- ordered Hf0.5Zr0.5O2 (P2_1, no. 4), gadolinium replacing zirconium (Gd_Zr), chemically ordered alloy: DD-RSH-CAM distance between Gd and its nearest neighbor O in the +1 charge state 2.17 Å, Gd off-site displacement, q = +1 0.13 Å, distance between Gd and its nearest neighbor O in the -1 charge state 2.18 Å, Gd off-site displacement, q = -1 0.07 Å
- GaBrI⁻ formation by gas-phase elimination of atomic Br from GaBr2I⁻: ωB97M-V//ωB97X-D3(BJ) (remark: not checked against measurements) 0 K dissociation energy 2.25 eV